Calculations on a neutral barium monovacancy (V(Ba)) in BaTiH4 (space group R-3m, #166) (42-atom host supercell) with optB86b-vdW (remark: doubtful: the cells may differ in a second way, such as a distortion that only some of them made, so their differences needn't come from the stated change) yield a DOS within ~0.4 eV of EF of 0.162 states/eV per atom.
With HSE06, we obtain for a (010)-oriented film of HgGa2Se2 (thickness ≈ 9 Å, indexed as {11-20} in the underlying hexagonal cell, S substituted for the outermost Se) a theoretical lowest direct band-gap energy E_dir of 1.565 eV.
Calculations on the (010) SrYAuSe3 surface (space group P2_1/m, #11) (6.1 Å thick film) with HSE12 yield an ionisation energy of 5.10 eV.
With r2SCAN+D3(BJ), we obtain for a 2D sheet of HgB2C8N8 (space group P-3m1, #164) (thickness 1 layer) a cleavage energy Ecl of 0.35 J m⁻².
With HSE06, we obtain for nitrogen incorporated on the oxygen sublattice (N(O)) (site 2 of 3) in ZrMoO5 (space group C2/c, #15) (with 10% nitrogen) (remark: doubtful) a theoretical largest energy gap near the Fermi level of 2.402 eV.
Calculations on Ni3InSnSe2 (space group R-3m, #166) with optPBE-vdW yield a DOS within ~0.4 eV of EF of 0.589 states/eV per atom.
Calculations on the (11-20) surface of Ag3Cu (space group P-6m2) (5.6 Å film) with r2SCAN yield a surface energy γ of 1.10 J m⁻².
With HSE03, we obtain for Tl substituting for Al in Y4RhAl (space group F-43m) (1 in 4) a DOS within ~0.4 eV of EF of 0.678 states/eV per atom.